First-principles data

* MnVBr4 (No. 14): r2SCAN+U computed energy band gap 2.72 eV
* BaCoN (No. 123): r2SCAN+rVV10 computed energy band gap 0.00 eV